According to r²SCAN, Co4Zr4Si7 (I4/mmm, tetragonal) has a V/N of 13.9 Å³/atom.

At the r2SCAN+U level, GaCd7Cu16O32 (I-4, tetragonal) shows a V/N of 10.5 Å³/atom.